When downeyite (SeO2) (uniaxially strained by -3.6% along [100]) is calculated with r2SCAN+rVV10, the median of the optical transition energies is 7.216 eV.